{"compound": "cubic gallium arsenide", "system": "(Zn_{Ga} + As_{Ga}) complex, charge -1, atom: Zn with 4 As at 2.43 to 2.46 Å, part of the defect", "method": "r2SCAN", "Bader charge of Zn (ground state) [e]": 0.56}
{"compound": "clean β-Si3N4(10-10) surface", "system": "Zn atom (in C2H5Zn; bonded to C, and to 2 N of the surface) of reacted ZnEt2 (split into C2H5Zn (on N) and C2H5 (on Si)), surface coverage 0.76 nm⁻²", "method": "r2SCAN on r2SCAN+rVV10 geometries", "remark": "other products may be lower", "Bader charge of Zn (ground state) [e]": 0.96, "Bader charge of Zn (with the core hole, counting its charge) [e]": 1.51, "adsorbate's gain of Bader electrons with the core hole (which overstates the charge transfer)": 0.24}
{"compound": "TiB2", "space_group": "P6/mmm", "system": "Zn migration by the interstitial mechanism", "method": "r2SCAN", "Bader charge of Zn (at the transition state) [e]": -0.08, "magnetic moment of Zn (at the transition state) [μB]": 0, "relaxation volume (at the transition state) [Å³]": 18.9, "shortest Zn-B distance (at the transition state) [Å]": 1.94, "shortest Zn-Ti distance (at the transition state) [Å]": 2.06}
{"compound": "Zn atom inserted into amorphous Ru50Ta50", "system": "initially placed in the largest voids and relaxed, averaged over sites", "method": "r2SCAN", "remark": "a learned potential made the glass", "Bader charge of Zn (at the easiest hop's saddle) [e]": -0.22, "Bader volume of Zn (at the easiest hop's saddle) [Å³]": 13.6, "magnetic moment of Zn (at the easiest hop's saddle) [μB]": 0, "distance from Zn to its nearest atom (at the easiest hop's saddle) [Å]": 2.43}